crystal  symmetry  system  method  remark  result
Al7BN8  Cm  arsenic substituting for nitrogen, ordered alloy, 2a site coordinated by 1 B and 3 Al at an average distance of 1.83 Å  DFT-r2SCAN  this charge state isn't settled  distance from the As atom to its nearest neighbour, B (charge 0) 2.00 Å; displacement of the As atom from the lattice site (charge 0) 0.06 Å; distance from the As atom to its nearest neighbour, B (charge -2) 2.00 Å; displacement of the As atom from the lattice site (charge -2) 0.05 Å
Ni2Al3 thermal ALD recipe (dose 1: Ni(CO)4, dose 2: Al(CH3CH(CH2)CH3)3, starting surface: Al-terminated Ni2Al3(10-11))  -  doses: 10 Pa for 2 s then 100 Pa for 10 s, with 5 s purges  a mean-field microkinetic model on rev-vdW-DF2 (worse than guessing on published processes)  this model missed its lab check; growth from the precursor alone may be false; the model has no sink for the precursor's carbon, so any that stays limits growth; unlimited, CVD-like growth from an endless supply of gas, off the film's composition, with solid C favoured; the co-reactant alone keeps depositing its own metal  net Al growth per cycle (400 °C) 400000 atoms/nm²; net Ni growth per cycle (400 °C) 460 atoms/nm²